Simulation summary

compound & space group & functional & computed smallest direct gap [eV] \\
\hline
monoclinic Al2GeSiO7 & Cm, #8 & HSE03 & 5.340 \\